First-principles data

Formula	Space group	System	Theory	Lowest principal value of the elastic dipole (positive if it expands the crystal) (charge +1, Fermi level at the valence band top) [eV]	Middle principal value of the elastic dipole (positive if it expands the crystal) (charge +1, Fermi level at the valence band top) [eV]	Highest principal value of the elastic dipole (positive if it expands the crystal) (charge +1, Fermi level at the valence band top) [eV]
diamond cubic silicon	#227	Os_{i} center, most stable configuration of each charge state	r²SCAN	0.2	0.2	2.6